First-principles data

Formula & Symmetry & System & Theory & Remark & Result \\
\hline
CrCl2 & Cmc21 & - & rVV10 & not the ground state & bulk modulus 22 GPa \\
KBiHf2O6 & R3 & - & GGA-PBEsol & - & energy at which optical absorption first reaches 10 per micrometre 3.837 eV; reflectance at 589 nm 16.41 %; index of refraction at 589 nm 2.362; extinction coefficient at 589 nm 0.000; index of refraction at 193 nm 1.996; extinction coefficient at 193 nm 1.798 \\
Sb$_{3}$GaN$_{4}$ & P3m1, No. 156 & using the In$_{3}$GaN$_{4}$ cell parameters & r²SCAN & - & near-Fermi-level density of states (DOS, window half-width ≈ 0.2 eV) 0.410 states/eV per atom \\
W$_{2}$RuCu & P4/mmm, No. 123 & - & GGA-PBEsol & - & theoretical band-gap energy 0.00 eV \\
Mn$_{16}$GaGe & C2/m, No. 12 & - & GGA-PBEsol & - & atomic volume 10.7 Å³ per atom \\
LiAgB$_{2}$S$_{4}$ & I$\bar{4}$, No. 82 & applied [110]–[001] shear of +3.38% & rMGGAC & - & theoretical lowest direct band-gap energy E$_{dir}$ 3.126 eV \\
Ru$_{6}$CoCu & Pm$\bar{3}$, No. 200 & using the Ru$_{6}$CoAg cell parameters & GGA-PBEsol & doubtful & net magnetic moment μ 0.17 Bohr magnetons per atom \\
SrCaHf2O6 & Pmn21 & - & HSE & - & theoretical lowest direct band-gap energy E$_{dir}$ 6.056 eV \\